First-principles data

ordered LaGa₀.₅Al₀.₅O₃ in P4/mmm, No. 123; PBE; calculated bandgap: 3.4 eV
Lu₂O₂Se in P3̄m1, No. 164; PBEsol; average volume per atom: 16 Å³ per atom
2H-CSi in P6₃mc, No. 186, started as wurtzite; PBEsol; crystal density: 3.202 g/cc; average nearest-neighbor distance: 1.887 Å; cell length a: 3.081 Å; cell length c: 5.057 Å; minimum nearest-neighbour distance for Si: 1.887 Å; vs experiment: density 3.2 g/cm³ (2H wurtzite, single crystal, X-ray density, X-ray diffraction), a = 3.08 Å (2H, approximate value)
ordered InP₀.₅As₀.₅ in P4̄m2, No. 115, +4.5% uniaxial strain along [001], other dimensions held; LDA; ΔE vs. the undeformed cell: 14.47 meV/atom; applied uniaxial stress (σ > 0 for tension): 3.885 GPa
MgZnSe2 in P63mc, +3.6% biaxial strain in the (0001) plane; LDA; cell length a: 4.188 Å; cell length c: 12.91 Å; crystal density: 4.193 g/cc; average nearest-neighbor distance: 2.476 Å; shortest bond length from Se to its first coordination sphere: 2.424 Å; longest center-to-vertex distance in the Se coordination polyhedron: 2.562 Å
Ti-Nb-Ru compound TiNbRu₂ in Fm3̄m, No. 225; PBEsol; average volume per atom: 15 Å³ per atom
MgNiClBr3, sheet; WC; electron affinity χ: 5.3 eV
ordered VGe₀.₅Sn₀.₅ in P3m1, No. 156; PBEsol (remark: doubtful); electronic density of states near the Fermi level (within about 0.2 eV): 0.772 states/eV per atom